First-principles data

With PET-OMAD-S (machine-learned potential), we obtain for SiC (space group R-3m) a softest optical mode frequency at q = 0 (negative if unstable) of 163.2 cm-1.

Calculations on MnFe6Pt (space group No. 123) with MACE-MPA-0 (machine-learned potential) yield a cell volume per atom of 12.5 Å^3/atom.

With DFT-PBEsol, we obtain for an atomically thin sheet of HfTiS2Se2 (ε_biax = +1% in plane) a mean NN distance of 2.495 Å, a height difference Δz between the highest and lowest atoms of 3.219 Å, a minimum distance from Se to its nearest neighbors of 2.566 Å and a d_max from Se to its first coordination shell of 2.637 Å.

Calculations on BiLaO3 (space group R3c) (at 5 GPa) with r2SCAN+rVV10 yield a cell volume per atom of 15.5 Å^3/atom.